With DFT (r2SCAN), we obtain for Sc5Co2In4 (space group Pbam) an imaginary part of the interband dielectric function averaged over 800–2500 nm of 29.9, an average C_abs/V of a small sphere in water (λ = 700–1350 nm) of 5.7 μm² per μm³ and an average C_abs/V of a small sphere in water (λ = 400–700 nm) of 14.2 μm² per μm³. With DFT (r2SCAN), we obtain for SrEr2O4 (space group Pnma) (remark: 4f moments left out) a magnetization M of 0.00 μB/atom. With r²SCAN+rVV10, we obtain for zinc-blende ZnTe a lowest optical phonon frequency at Γ of 181 cm-1, a highest phonon frequency at Γ with the non-analytical term correction of 208 cm-1 and a mean wavenumber of the polar vibrational modes of 181 cm-1. Calculations on FeB-type ZrGe with DFT (r2SCAN) yield a transport spin polarization (negative if minority spins dominate) of 0.00 %, a smallest principal plasma frequency of 2.29 eV, a highest Drude plasma frequency along any direction of 2.45 eV, a ρλ figure of merit of 45.6 10⁻¹⁶ Ω m², a best-axis ρλ product of 44.2 10⁻¹⁶ Ω m² and a resistivity × electron MFP, worst axis of 47.7 10⁻¹⁶ Ω m². Calculations on UNi4Cu (space group F-43m) with DFT (r2SCAN) yield a mean atomic volume of 13.0 Å³/atom. Calculations on Gd2O3 (space group Ia-3) with DFT (r2SCAN) yield a four-phonon contribution to the total scattering rate of heat-carrying phonons at 300 K (BTE, r2SCAN) of 3.0 %. With DFT (r2SCAN), we obtain for the Hf5Al3C(10-11) surface (space group P63/mcm) a surface energy per unit area of 2.14 J m⁻². With DFT (r2SCAN), we obtain for Pd4AuB (space group C2/c) a bulk modulus B_0 of 171 GPa.